First-principles data

r²SCAN run on Ca2VO3 [P-3m1] finished: V/N = 12.2 Å3/atom
r²SCAN run on CsGeTaS5 [P-1] finished: V/N = 27.6 Å3/atom
r²SCAN run on Fe2TiAl [Fm-3m] finished: V/N = 12.4 Å3/atom
r²SCAN run on Rh2Sr3 [Cmmm] finished: V/N = 32.5 Å3/atom